formula, case, method, remark, result
"SiO2 (amorphous, dried, strained and exposed Si, free OH: 1.4/nm²)", "Si atom (in C3H9Si; bonded to 3 C, and to O of the surface) of the adsorbed product of the step O-H* + SiMe3(NMe2) → O-SiMe3* + HNMe2, adsorbate coverage of 0.69 per nm²", r²SCAN ΔSCF on r²SCAN+rVV10 geometries, "not checked against measurements; one small patch, and a learned potential made the glass; the surface is metastable, as it has a lower form; the product may have lower forms", Si 2p3/2 core-level shift (CLS) referenced to Si with one N and 3 C neighbors in the free SiMe3(NMe2) molecule 0.48 eV; initial-state part of the Si 2p3/2 shift (relative to Si bonded to N and 3 C in gaseous SiMe3(NMe2)) 0.88 eV; final-state (screening) part of the Si 2p3/2 shift (relative to Si bonded to N and 3 C in gaseous SiMe3(NMe2)) -0.40 eV
pristine α-Al2O3(0001), "Si atom (in C2H7Si; bonded to H and 2 C, and to O of the surface) of reacted SiHMe3 (split into C2H7Si (on Al and O) and CH3 (on Al)), adsorbate coverage of 0.73 per nm²", PBEsol ΔSCF on r²SCAN+rVV10 geometries, not checked against measurements; other products may be lower, core-level Si 2p3/2 binding-energy shift (relative to Si bonded to H and 3 C in gaseous SiHMe3) 0.75 eV